Calculations on GaInSc2Sr2 (Imma) with LDA yield an E_form of -0.38 eV per atom.
Calculations on GaAg2LaS4 (I-4) with MS-B86bl yield a volume per atom of 25.6 Å³ per atom.
Calculations on VAu5 (P2/m) (+1.5% biaxial strain in the (001) plane) with r²SCAN yield a density of states within about 0.4 eV of the Fermi energy of 0.467 states/eV per atom, a highest zone-center phonon frequency of the computed cell of 186.5 cm-1, a maximum local spin moment of 2.668 μ_B, a strain-induced change in total energy of 2.318 meV/atom and an average in-plane stress (tensile positive) of 1.443 GPa.
With vdW-DF-cx, we obtain for SnInAgTa (Pmmm) an E_form of 0.21 eV per atom.
With r²SCAN+rVV10, we obtain for ZnFe6Ge (P4/mmm) a density of states within about 0.2 eV of the Fermi energy of 0.377 states/eV per atom, a spin polarisation of the electronic states near the Fermi level of -46.39 % and a maximum local spin moment of 2.677 μ_B.
With PBEsol, we obtain for IrPbCsH6 (P3m1) a volume per atom of 15.0 Å³ per atom.
Calculations on Au4NaRbP2 (I-4) with PBEsol yield a crystal density of 6.791 g cm⁻³, a mean nearest-neighbor separation of 2.611 Å, a unit-cell edge length a of 5.649 Å, a c of 14.69 Å and an average of the 20 shortest interatomic distances from the Na site of 4.107 Å.
With PBEsol on HSE06 bands+SOC, we obtain for Zr2CN4 (P-3m1) a directionally averaged electron mobility at 300 K of 35.63 cm²/Vs, a basal-plane component of the electron mobility tensor at 300 K of 48.87 cm²/Vs and an electron mobility along the c axis at 300 K of 9.154 cm²/Vs.
Calculations on InMg3N3 (P4/mmm) with r²SCAN yield a crystal density of 4.365 g cm⁻³, a mean nearest-neighbor separation of 2.074 Å, a unit-cell edge length a of 3.112 Å, a c of 9.026 Å and an average of the 2 shortest interatomic distances from the In site of 2.030 Å.
Calculations on AlMgSr2 (P4mm) with r²SCAN-L (remark: doubtful) yield a density of states within about 0.2 eV of the Fermi energy of 0.793 states/eV per atom.
Calculations on CaInI3 (Cmcm) with r²SCAN yield a volume per atom of 40.2 Å³ per atom.
Calculations on TiSi (Fm-3m) with HSE06 yield a volume per atom of 16.2 Å³ per atom.